Calculations on the reaction O-[C4H12NSi]* + Hf(NO3)4 → O-Hf(NO3)3* + [C4H12NSi]NO3 at a full inhibitor layer of bis(dimethylamino)dimethylsilane (bound by SiMe2(NMe2)2 + H* → SiC4H12N* + C2H7N; 1.7 per nm²) on amorphous HfO₂ with 6.7 OH/nm² (1.19 nm² cell, gas at 10 Pa) with transition-state theory on r2SCAN+rVV10 (remark: not checked against measurements; an unconfirmed saddle; one patch of a glass that a learned potential made; with estimated vibrations) yield a log10 of the frequency factor for reaction of the adsorbed molecule in s⁻¹ at 250 °C of 10.1 and a common logarithm of the forward reaction rate coefficient (per second, from the adsorbed state) at 250 °C of -8.5.